Computed values

Q: What does HSE06 on r2SCAN geometries give for an O atom (bonded to 2 In and 1 Ga; 2.83 Å from the defect) at interstitial H (charge +1; as a hydroxyl; nearest metals Ga at 2.5 Å, Ga at 2.6 Å, In at 2.6 Å, In at 2.7 Å and In at 2.7 Å) in InGaZnO₄ (amorphous, quench rate = 3 K/ps) (remark: such values missed their lab check; a learned potential made the glass)?
A: The NQCC C_Q for ¹⁷O is 3.94 MHz.